First-principles data

Within r2SCAN+D3(BJ)-ATM, Cs4Cu3Ag (Pmm2) is found to have a calculated band gap of 0.00 eV.
Within AM05, B2 CoGa (Pm-3m) is found to have a density of states within about 0.2 eV of the Fermi level of 0.699 states/eV per atom and a mean Fermi velocity of 2.699 10⁵ m/s.
Within LAK, ZrRh2Pd (P4/mmm) is found to have a volume of 16.3 Å³/atom.
chalcopyrite CdSiAs2 (I-42d) (+3% shear strain between [110] and [001]) was studied in B3LYP+SOC, where its calculated smallest direct gap equals 1.196 eV, its energy relative to the unstrained cell equals 3.326 meV/atom and its shear stress equals 1.422 GPa. In experiments on unstrained CdSiAs2 (chalcopyrite, I-42d), the band gap is 1.6 eV (298 K).
MnCu2Ga (Fm-3m) was studied in r2SCAN+SOC, where its density of states within about 0.2 eV of the Fermi level equals 0.302 states/eV per atom, its largest spin moment on one atom equals 3.880 μB and its largest orbital moment on one atom, in size equals 0.004 μB.
Cd2Mg2SeTe3 (P3m1) was studied in HSE06, where its calculated band gap equals 2.02 eV.
Within PBEsol, GaAl4N5 (I-4) is found to have an elastic constant C33 of 284.7 GPa, an elastic constant C44 of 173.8 GPa, a Poisson's ratio (Hill average) of 0.255, a Vickers hardness (empirical estimate) of 17.57 GPa, a longitudinal speed of sound in a polycrystal of 9.578 km/s and a transverse speed of sound in a polycrystal of 5.489 km/s.
Within PBEsol, Sc2O3 (Immm) (on the lattice of Ti2O3) is found to have a calculated band gap of 3.00 eV. Experimentally, unstrained Sc2O3 (Ia-3) has a band gap of 6.0 eV (approximate).
Within PBEsol, TaNbAs2O10 (Amm2) is found to have a hole mass (harmonic mean over directions) of 1.765 m_e, a shear modulus (Hill average) of 30.97 GPa, a Young's modulus (Hill average) of 84.30 GPa, a Poisson's ratio (Hill average) of 0.361 and a longitudinal speed of sound in a polycrystal of 5.520 km/s.
Within HSE06, CaSn2S3 (I4/mmm) (+0.5% uniaxial strain along [100]) is found to have an energy relative to the unstrained cell of 0.150 meV/atom and a uniaxial stress, positive in tension of 0.393 GPa.
In2AlP2Sb (P3m1) was studied in HSE06 (remark: without LO-TO splitting), where its highest zone-center phonon equals 359 cm-1.
Within PET-OMAD-S (machine-learned potential), La2Cu2GeSn (P-6m2) is found to have a volume of 22.5 Å³/atom.
Within PBEsol, Mg2SiSe4 (I-42m) is found to have a calculated smallest direct gap of 2.817 eV.
Sn2Se5 (C2/m) was studied in LDA, where its calculated band gap equals 0.72 eV.
Within PBEsol, Hg4SSe3 (P-4m2) is found to have a lowest optical phonon at the zone centre (negative if imaginary) of 17.44 cm⁻¹.
MgCaAuAg (F-43m) was studied in r²SCAN, where its density equals 7.281 g/cm³, its mean distance to the nearest neighbour equals 3.013 Å, its lattice constant a equals 6.958 Å and its mean distance from the Mg site to its 8 nearest neighbours equals 3.013 Å.